{"compound": "Ge(100)-(2×1), with one H on each dimer atom", "system": "etch step (*Ge)2(*GeH)GeF + HF(g) + NH3(g) → (*Ge)(*GeH)GeF2 + *GeH + NH3(g) (HF breaking the Ge-Ge back bond, with NH3 as the proton's relay), 1.28 nm² cell", "method": "r²SCAN+rVV10", "change in supercell dipole along the outward surface normal, from the pre-reaction surface to the post-reaction surface free of gaseous products [e Å]": -0.16}
{"compound": "β-Si3N4(0001) with 6.0 OH and 6.0 NH per nm²", "system": "etch step (*N)2(*NH)SiF + HF(g) + H2O(g) → (*N)2SiF2···*NH2 + H2O(g) (HF adding across the Si-N back bond (to *NH), with H2O as the proton's relay), 1.50 nm² cell", "method": "r²SCAN+rVV10", "remark": "the surface is metastable, as it has a lower form", "change in outward dipole moment per cell from the initial surface to the transition state [e Å]": 0.26, "change in supercell dipole along the outward surface normal, from the pre-reaction surface to the post-reaction surface free of gaseous products [e Å]": 0.13}
{"compound": "Si(111), with one H on each top Si atom", "system": "etch step (*Si)SiHCl2 + H2O(g) → *SiH + SiHCl2(OH)(g) (H2O breaking the last Si-Si back bond), 1.15 nm² cell", "method": "r²SCAN+rVV10", "change in outward dipole moment per cell from the initial surface to the transition state [e Å]": 0.26, "Hirshfeld charge on the reacting O atom at the transition state [e]": -0.13, "Hirshfeld charge on the reacting H atom at the transition state [e]": 0.09, "change in supercell dipole along the outward surface normal, from the pre-reaction surface to the post-reaction surface free of gaseous products [e Å]": 0.16}
{"compound": "(101) surface of α-cristobalite SiO2 with a single-silanol density of 4.9 nm⁻²", "system": "etch step (*O)2SnF2 + HF(g) + H2O(g) → (*O)SnF3···*OH + H2O(g) (HF adding across the Sn-O back bond, with H2O as the proton's relay; once the site has reacted with 1 HF; Sn in place of the reacting Si atom; the site also has a dative bond to *OH), supercell cross-section 1.63 nm²", "method": "r²SCAN+rVV10", "change in supercell dipole along the outward surface normal, from the pre-reaction surface to the post-reaction surface free of gaseous products [e Å]": -0.19}
{"compound": "H-covered Si(001)-2×1", "system": "reaction SiH3CH3(g) + H* → SiH2CH3* + H2(g) (exchange with a surface group; the two bonds swap partners) at a surface Ge atom next to Si, 2.36 nm² cell", "method": "r²SCAN+rVV10", "change in outward dipole moment per cell from the initial surface to the transition state [e Å]": 0.62, "Hirshfeld charge on the reacting Ge atom in the transition state [e]": -0.08, "Hirshfeld charge on the reacting Si atom in the transition state [e]": 0.38, "Δμ⊥ per cell after the step vs. the surface before it (positive outward, any gas product removed) [e Å]": 0.15}